Simulation summary

formula, system, method, remark, result
amorphous phase of InGaZnO4, "reaction Ga-O + CH3OH → Ga-OCH3 + H-O of one molecule with one Ga-O bond, at one 1.84 Å bond picked for a low product, with the attacked Ga bonded to 4 O, and the leaving O to 2 Ga and 1 Zn at angles of 111° and 123° to the bond, with the molecule beside it, before it reacts", r2SCAN+rVV10, a learned potential made the glass; other bonds change too, QTAIM charge of the attacked Ga center 1.88 e; Bader charge of the leaving oxygen -1.30 e; net Bader charge on the reacting molecule's O -1.22 e; net Bader charge on the transferring H 0.64 e
(0001) face of beta-Si3N4 carrying 6.0 OH and 6.0 NH groups per square nanometer, "etch step (*N)2Si(OH)2 + H2O(g) + H2O(g) → (*N)Si(OH)3 + *NH + H2O(g) (H2O breaking the Si-N back bond, with a second H2O as the proton's relay; once the site has reacted with 1 H2O; the site also has a dative bond to *NH2), cell area 1.50 nm²", HSE06-D3(BJ)//r2SCAN+rVV10, "not checked against measurements; the surface is metastable, as it has a lower form", combined adsorption energy E_ads of both molecules in the pre-reaction complex (negative if favourable) -1.21 eV
the aqueous cleavage of the Si-Ge bond of Si(OH)3-GeH3 (a cluster model of SiGe) by water (helped by NH3), "3 further explicit waters, etchant at 1 mol/L, an alternative to the lowest path found, associative path", r2SCAN-D4/SMD//B3LYP-D4, this method missed its lab check; ωB97M-V's barriers for Ge and SiGe are far above those from measured etch rates, Gibbs energy of activation at 25 °C taken as the largest increase from the reactants or any preceding minimum 51.8 kJ mol⁻¹
amorphous In-Zn oxide (In:Zn = 2:1), "In atom (bonded to 5 O; to 6 O without the defect; 2.96 Å from the defect) at interstitial H (charge +1; as a hydroxyl; nearest metals Zn at 2.5 Å, In at 2.6 Å, In at 2.6 Å, Zn at 2.7 Å and In at 2.8 Å)", HSE06 on r2SCAN geometries, "such values missed their lab check, which had only other elements; a learned potential made the glass", ¹¹⁵In nuclear quadrupole coupling constant (C_Q) 279 MHz